1. additional ruthenium atom in the amorphous LaAlO3 matrix, charge state 0, averaged over the lowest-energy site in each cell: r²SCAN+rVV10 on r²SCAN geometries (remark: not checked against measurements; a learned potential made the glass) solution energy (against bulk Ru) 3.41 eV, solution energy (against a free Ru atom) -3.26 eV
2. hexagonal TaN in P-6m2, Si_N center: PBEsol on r²SCAN geometries (remark: not checked against measurements; may not be converged with the cell's size) solution energy (against bulk Si and N2) 6.05 eV
3. hydrogenated a-Si containing 10 atomic percent hydrogen (represented by H12Si108), one HF molecule, lowest-energy interstitial site of one cell, centre 2.22 Å from the nearest pristine host atom, shortest nonbonded contact H···H 1.47 Å: PBE0-D3(BJ) on r²SCAN+rVV10 geometries (remark: not checked against measurements; a learned potential made the glass; for the intact gas, which may also react with the glass) solution energy (from the free gas, negative if bound) -0.23 eV
4. cubic AlOs in Pm-3m, B at a vacancy trap on the Os sublattice, B next to 7 Os and 1 Al, one Al atom moved from its own site to a site of Os, including the vacancy's formation, B taken from α-rhombohedral B, removed Os referred to the pure element: PBEsol on rescaled r²SCAN geometries (remark: not checked against measurements) solution energy (without zero-point energy) 1.69 eV